According to r2SCAN+rVV10, Ge8Se5S3 (Cm) has a ΔE$_{mix}$ vs. P3m1 GeS and P3m1 GeSe of 5.326 meV atom⁻¹.

At the HSE06 level, monoclinic ordered GeSe$_{0.25}$S$_{0.75}$ (Cm, monoclinic) (remark: doubtful: it includes the strain energy of another functional's geometry) shows a ΔE$_{mix}$ vs. P3m1 GeS and P3m1 GeSe of 3.585 meV atom⁻¹.